With DFT-PBEsol, we obtain for FeGe2Lu (#63) a near-Fermi-level density of states (DOS, window half-width ≈ 0.2 eV) of 0.801 states/eV per atom.

With PET-OMat-S (machine-learned potential), we obtain for AgAl3Mn2 (#123) (under uniaxial strain of -4.5% in the [001] direction) a ΔE vs. the undeformed cell of 6.606 meV per atom and a longitudinal stress in uniaxial tension (+) or compression (−) of -2.827 GPa.

Calculations on Sr5CaMg4 (P4/mmm) with OFR2 yield a near-Fermi-level density of states (DOS, window half-width ≈ 0.2 eV) of 1.032 states/eV per atom.

With hybrid DFT (HSE06), we obtain for CdCoF5 (#71) (without spin polarization) a cell volume per atom of 13.5 Å^3/atom.